{"formula": "bare copper(111)", "case": "reaction SiMe2(C2H4CF3)(NMe2) → SiMe2(C2H4CF3)* + NMe2* (SiMe2(C2H4CF3)(NMe2) = (dimethylamino)dimethyl(3,3,3-trifluoropropyl)silane), 10 Pa gas pressure, 0.88 nm² cell", "xc": "transition-state theory on optB88-vdW//r²SCAN+rVV10", "remark": "r2SCAN+rVV10 missed its lab check on sticking probabilities; crowded by its periodic images; the product can fall back, so it assumes a further step that takes 1 s; with estimated vibrations", "log10 of the site-normalized net reaction rate in s⁻¹ at 150 °C, with competing channels neglected": -11.9, "log10 of the site-normalized net reaction rate in s⁻¹ at 250 °C, with competing channels neglected": -11.9, "log10 of the site-normalized net reaction rate in s⁻¹ at 350 °C, with competing channels neglected": -12.4, "log10 of the site-normalized net reaction rate in s⁻¹ at 450 °C, with competing channels neglected": -12.7}
{"formula": "amorphous Al2O3 surface with an OH density of 7.2 nm⁻²", "case": "reaction Mo(cht)(CO)3 → Mo(cht)(CO)2* + CO (Mo(cht)(CO)3 = tricarbonyl(cycloheptatriene)molybdenum) at a full inhibitor layer of (dimethylamino)trimethylsilane (bound by SiMe3(NMe2) + H* → SiC3H9* + C2H7N; 2.7 per nm²), 10 Pa gas pressure, 1.11 nm² cell", "xc": "transition-state theory on optB88-vdW//r²SCAN+rVV10", "remark": "not checked against measurements; a spectator ligand has slipped on or left its metal; one patch of a glass that a learned potential made; the slab has a lower form; with estimated vibrations", "log10 of the site-normalized net reaction rate in s⁻¹ at 150 °C, with competing channels neglected": -18.8, "log10 of the site-normalized net reaction rate in s⁻¹ at 250 °C, with competing channels neglected": -15.6, "log10 of the site-normalized net reaction rate in s⁻¹ at 350 °C, with competing channels neglected": -13.4}
{"formula": "clean TiN (100) facet", "case": "reaction MoCl5 → MoCl4* + Cl* at a full inhibitor layer of benzotriazole (bound by benzotriazole → C6H4N3* + ½ H2; 5.0 per nm²), 10 Pa gas pressure, 1.78 nm² cell", "xc": "transition-state theory on rev-vdW-DF2//r²SCAN+rVV10", "remark": "not checked against measurements; from a constrained structure, not a true saddle; its electronic state is in doubt; the adsorbed precursor is ionized, so this holds only at about one per cell; the final products' energy is unknown; with estimated vibrations", "log10 of the site-normalized net reaction rate in s⁻¹ at 250 °C, with competing channels neglected": -40.8, "log10 of the site-normalized net reaction rate in s⁻¹ at 400 °C, with competing channels neglected": -32.2, "log10 of the site-normalized net reaction rate in s⁻¹ at 550 °C, with competing channels neglected": -26.7}
{"formula": "amorphous Si3N4, surface groups: 4.3 NH2/nm² + 4.3 NH/nm²", "case": "reaction [C5H7O2]* + WCl5 → Cl* + [C5H7O2]WCl4 at a full inhibitor layer of acetylacetone (enol) (bound by Hacac + NH2* → C5H7O2* + NH3; 3.4 per nm²), 10 Pa gas pressure, 1.16 nm² cell", "xc": "transition-state theory on r²SCAN+rVV10", "remark": "not checked against measurements; a higher saddle may lie on the way; from a constrained structure, not a true saddle; its edge-sharing tetrahedra may be unusually reactive; one patch of a glass that a learned potential made; the slab has a lower form; with estimated vibrations", "log10 of the site-normalized net reaction rate in s⁻¹ at 250 °C, with competing channels neglected": -27.9, "log10 of the site-normalized net reaction rate in s⁻¹ at 400 °C, with competing channels neglected": -21.0, "log10 of the site-normalized net reaction rate in s⁻¹ at 550 °C, with competing channels neglected": -17.5}
{"formula": "OH-terminated a-WO3 (4.1 OH/nm²) as a model for tungsten native oxide", "case": "reaction Mo(NtBu)2(NMe2)2 → Mo(NtBu)2(NMe2)* + NMe2* (Mo(NtBu)2(NMe2)2 = bis(tert-butylimido)bis(dimethylamido)molybdenum), 10 Pa gas pressure, 1.46 nm² cell", "xc": "transition-state theory on rev-vdW-DF2//r²SCAN+rVV10", "remark": "this method missed its lab check on sticking probabilities; a lower path may exist; one patch of a glass that a learned potential made; the product can fall back, so it assumes a further step that takes 1 s; with estimated vibrations", "log10 of the site-normalized net reaction rate in s⁻¹ at 150 °C, with competing channels neglected": -5.0, "log10 of the site-normalized net reaction rate in s⁻¹ at 250 °C, with competing channels neglected": -7.5, "log10 of the site-normalized net reaction rate in s⁻¹ at 350 °C, with competing channels neglected": -9.2, "log10 of the site-normalized net reaction rate in s⁻¹ at 450 °C, with competing channels neglected": -10.3}
{"formula": "amorphous HfO2 surface with an OH density of 6.7 nm⁻²", "case": "reaction TiCl4 → TiCl3* + Cl*, 10 Pa gas pressure, 1.19 nm² cell", "xc": "transition-state theory on optB88-vdW//r²SCAN+rVV10", "remark": "r2SCAN+rVV10 missed its lab check on sticking probabilities; a lower path may exist; a proton moves first, over the path's highest saddle; includes a surface proton's move; one patch of a glass that a learned potential made; other bonds change too; the adsorbed molecule has a nearly broken bond; the product can fall back, so it assumes a further step that takes 1 s", "log10 of the site-normalized net reaction rate in s⁻¹ at 150 °C, with competing channels neglected": -4.8, "log10 of the site-normalized net reaction rate in s⁻¹ at 250 °C, with competing channels neglected": -3.9, "log10 of the site-normalized net reaction rate in s⁻¹ at 350 °C, with competing channels neglected": -3.4, "log10 of the site-normalized net reaction rate in s⁻¹ at 450 °C, with competing channels neglected": -4.3}
{"formula": "amorphous SiO2 surface with an OH density of 4.1 nm⁻²", "case": "reaction O-H* + HfCp(NMe2)3 → O-Hf(C5H5)(NMe2)2* + HNMe2 (HfCp(NMe2)3 = (cyclopentadienyl)tris(dimethylamido)hafnium) at a full inhibitor layer of 2,2,6,6-tetramethyl-3,5-heptanedione (enol) (bound by Hthd + OH* → C11H19O2* + H2O; 1.4 per nm²), less one molecule per cell,, 10 Pa gas pressure, 1.45 nm² cell", "xc": "transition-state theory on HSE06-D3(BJ)//r²SCAN+rVV10", "remark": "not checked against measurements; from a constrained structure, not a true saddle; one patch of a glass that a learned potential made; the slab has a lower form; with estimated vibrations", "log10 of the site-normalized net reaction rate in s⁻¹ at 150 °C, with competing channels neglected": 4.1, "log10 of the site-normalized net reaction rate in s⁻¹ at 250 °C, with competing channels neglected": 3.2, "log10 of the site-normalized net reaction rate in s⁻¹ at 350 °C, with competing channels neglected": 1.9}
{"formula": "bare tungsten(110)", "case": "reaction MoO2Cl2 → MoOCl2* + O* at a full inhibitor layer of acetylacetone (enol) (bound by Hacac → C5H7O2* + ½ H2; 2.7 per nm²), 10 Pa gas pressure, 1.48 nm² cell", "xc": "transition-state theory on rev-vdW-DF2//r²SCAN+rVV10", "remark": "not checked against measurements; from a constrained structure, not a true saddle; the rate leaves out the wait in a deeper state, so may be far too fast; the top may be a constrained point on the way into the layer; with estimated vibrations", "log10 of the site-normalized net reaction rate in s⁻¹ at 250 °C, with competing channels neglected": -1.7, "log10 of the site-normalized net reaction rate in s⁻¹ at 400 °C, with competing channels neglected": -1.4, "log10 of the site-normalized net reaction rate in s⁻¹ at 550 °C, with competing channels neglected": -1.2}
{"formula": "H-terminated Si(100)-(2×1), one H per surface dimer atom", "case": "reaction MoCl5 → MoCl4* + Cl* (opening one of the surface's Si-Si bonds), 10 Pa gas pressure, 1.18 nm² cell", "xc": "transition-state theory on HSE06-D3(BJ)//r²SCAN+rVV10", "remark": "r2SCAN+rVV10 missed its lab check on sticking probabilities; a lower path may exist; the product can fall back, so it assumes a further step that takes 1 s; with estimated vibrations", "log10 of the site-normalized net reaction rate in s⁻¹ at 150 °C, with competing channels neglected": -1.9, "log10 of the site-normalized net reaction rate in s⁻¹ at 250 °C, with competing channels neglected": -3.5, "log10 of the site-normalized net reaction rate in s⁻¹ at 350 °C, with competing channels neglected": -5.1, "log10 of the site-normalized net reaction rate in s⁻¹ at 450 °C, with competing channels neglected": -6.3}
{"formula": "amorphous MoO3 surface bearing 4.1 OH groups per square nanometer, a model of the native oxide on Mo metal", "case": "reaction MoCl5 → MoCl4* + Cl* at a full inhibitor layer of aniline (bound by aniline + OH* → C6H6N* + H2O; 2.7 per nm²), 10 Pa gas pressure, 1.46 nm² cell", "xc": "transition-state theory on rev-vdW-DF2//r²SCAN+rVV10", "remark": "not checked against measurements; a structure isn't fully relaxed; from a constrained structure, not a true saddle; one patch of a glass that a learned potential made; the product can fall back, so it assumes a further step that takes 1 s; with estimated vibrations", "log10 of the site-normalized net reaction rate in s⁻¹ at 250 °C, with competing channels neglected": -6.6, "log10 of the site-normalized net reaction rate in s⁻¹ at 400 °C, with competing channels neglected": -8.2, "log10 of the site-normalized net reaction rate in s⁻¹ at 550 °C, with competing channels neglected": -9.1}
{"formula": "amorphous Ta2O5 surface with an OH density of 4.7 nm⁻²", "case": "reaction Ru(tmm)(CO)3 → Ru(tmm)(CO)2* + CO (Ru(tmm)(CO)3 = tricarbonyl(trimethylenemethane)ruthenium) at a full inhibitor layer of acetylacetone (enol) (bound by Hacac + OH* → C5H7O2* + H2O; 3.1 per nm²), 10 Pa gas pressure, 1.27 nm² cell", "xc": "transition-state theory on rev-vdW-DF2//r²SCAN+rVV10", "remark": "not checked against measurements; an unconfirmed saddle; one patch of a glass that a learned potential made; the slab has a lower form; with estimated vibrations", "log10 of the site-normalized net reaction rate in s⁻¹ at 150 °C, with competing channels neglected": -18.0, "log10 of the site-normalized net reaction rate in s⁻¹ at 250 °C, with competing channels neglected": -14.7, "log10 of the site-normalized net reaction rate in s⁻¹ at 350 °C, with competing channels neglected": -12.5}
{"formula": "bare ruthenium(0001)", "case": "reaction Ru(dmbd)(CO)3 → Ru(dmbd)(CO)2* + CO* (Ru(dmbd)(CO)3 = tricarbonyl(2,3-dimethylbutadiene)ruthenium) at a full inhibitor layer of trimethoxy(propyl)silane (bound by Si(nPr)(OMe)3 → SiC6H15O3* + ½ H2; 1.9 per nm²), 10 Pa gas pressure, 1.57 nm² cell", "xc": "transition-state theory on rev-vdW-DF2//r²SCAN+rVV10", "remark": "not checked against measurements; from a constrained structure, not a true saddle; the inhibitors move aside, over an unknown barrier; the top may be a constrained point on the way into the layer; with estimated vibrations", "log10 of the site-normalized net reaction rate in s⁻¹ at 150 °C, with competing channels neglected": -35.3, "log10 of the site-normalized net reaction rate in s⁻¹ at 250 °C, with competing channels neglected": -29.0, "log10 of the site-normalized net reaction rate in s⁻¹ at 350 °C, with competing channels neglected": -24.7}
{"formula": "bare cobalt(0001)", "case": "reaction Ru(EtCp)2 → C14H17Ru* + H* (by C-H scission; Ru(EtCp)2 = bis(ethylcyclopentadienyl)ruthenium) at a full inhibitor layer of aniline (bound by aniline → C6H6N* + ½ H2; 2.0 per nm²), less one molecule per cell,, 10 Pa gas pressure, 1.47 nm² cell", "xc": "transition-state theory on rev-vdW-DF2//r²SCAN+rVV10", "remark": "not checked against measurements; an unconfirmed saddle; assumes that the H is carried off; with estimated vibrations", "log10 of the site-normalized net reaction rate in s⁻¹ at 150 °C, with competing channels neglected": 4.2, "log10 of the site-normalized net reaction rate in s⁻¹ at 250 °C, with competing channels neglected": 4.1, "log10 of the site-normalized net reaction rate in s⁻¹ at 350 °C, with competing channels neglected": 3.7}
{"formula": "OH-covered Cu2O(100) (5.6 bridging OH per nm²), a model for native Cu oxide", "case": "reaction Hf(NO3)4 → Hf(NO3)3* + NO3*, 10 Pa gas pressure, 1.43 nm² cell", "xc": "transition-state theory on rev-vdW-DF2//r²SCAN+rVV10", "remark": "this method missed its lab check on sticking probabilities; the product can fall back, so it assumes a further step that takes 1 s; with estimated vibrations", "log10 of the site-normalized net reaction rate in s⁻¹ at 150 °C, with competing channels neglected": -2.7, "log10 of the site-normalized net reaction rate in s⁻¹ at 250 °C, with competing channels neglected": -4.1, "log10 of the site-normalized net reaction rate in s⁻¹ at 350 °C, with competing channels neglected": -6.0, "log10 of the site-normalized net reaction rate in s⁻¹ at 450 °C, with competing channels neglected": -7.3}
{"formula": "a-Si2N2O with NH2, OH and NH surface densities of 1.7, 3.4 and 3.4 nm⁻²", "case": "reaction SiCl4 → SiCl3* + Cl*, 10 Pa gas pressure, 1.18 nm² cell", "xc": "transition-state theory on ωB97M-V//r²SCAN+rVV10", "remark": "r2SCAN+rVV10 missed its lab check on sticking probabilities; its edge-sharing tetrahedra may be unusually reactive; one patch of a glass that a learned potential made; the product can fall back, so it assumes a further step that takes 1 s; the slab has a lower form; with estimated vibrations", "log10 of the site-normalized net reaction rate in s⁻¹ at 150 °C, with competing channels neglected": -3.9, "log10 of the site-normalized net reaction rate in s⁻¹ at 250 °C, with competing channels neglected": -3.3, "log10 of the site-normalized net reaction rate in s⁻¹ at 350 °C, with competing channels neglected": -3.2, "log10 of the site-normalized net reaction rate in s⁻¹ at 450 °C, with competing channels neglected": -4.4}